DFT results

* O-precovered Ru(0001) (0.25 ML, hcp sites, 2×2), Si atom (in a molecule with no bond to the surface; bonded to O and 3 C) of intact adsorbed SiMe3(OMe), coverage 0.99 per nm²: r2SCAN ΔSCF on r2SCAN+rVV10 geometries (remark: not checked against measurements; the hole is probably overscreened in this small cell) core-level Si 2p3/2 binding-energy shift (relative to Si bonded to O and 3 C in gaseous SiMe3(OMe), after adding the adsorbate-free surface's work function) -0.11 eV, final-state (screening) part of the Si 2p3/2 shift (relative to Si bonded to O and 3 C in gaseous SiMe3(OMe), after adding the adsorbate-free surface's work function) -1.66 eV
* uncovered, distorted (100) face of TaN in its cubic phase, Si atom (bonded to 3 H and N) of intact adsorbed trisilylamine, coverage 0.65 per nm²: RPBE ΔSCF on r2SCAN+rVV10 geometries (remark: not checked against measurements; the thin slab distorts; the surface is metastable, as it has a lower form; the slab is probably too thin, so it may be 0.4 eV off; at best metastable, as a reacted form is lower; a bond of the surface opens) vacuum-referenced Si 2p3/2 BE shift (adsorbate-free substrate's work function added) from the gas-phase SiH3(NSi2H6) value for Si with bonds to 3 H and N -2.33 eV